First-principles data

compound & case & theory & remark & result \\
\hline
MoCl$_4$* → MoCl$_3$* + Cl* on Mo(110) precovered with 7.1 CH$_3$/nm² & lateral cell area: 1.12 nm² & harmonic transition-state theory on r2SCAN+rVV10//rev-vdW-DF2 & the same calculation in rev-vdW-DF2 missed its lab check on clean surfaces' barriers; may be too fast, as any rise to the separated fragments isn't counted & log10 k$_{fwd}$ (s⁻¹) at 200 °C 5.6; log10 k$_{fwd}$ (s⁻¹) at 300 °C 6.9; log10 k$_{fwd}$ (s⁻¹) at 400 °C 7.7; log10 of the probability of reaction per impinging gas molecule at 300 °C, provided the layer does not block it 0.0 \\
the reaction SiCl4* → SiCl3* + Cl* on Si-terminated hexagonal MoSi2(10-11) & - & harmonic transition-state theory on r2SCAN+rVV10//rev-vdW-DF2 & the same calculation in rev-vdW-DF2 missed its lab check on barriers & log10 k$_{fwd}$ (s⁻¹) at 200 °C 2.7; log10 k$_{fwd}$ (s⁻¹) at 300 °C 4.3; log10 k$_{fwd}$ (s⁻¹) at 400 °C 5.5; log10 of the backward rate constant in site⁻¹ s⁻¹ at 300 °C and unit coverages -2.6; log10 of the reactive sticking coefficient at 300 °C -7.9 \\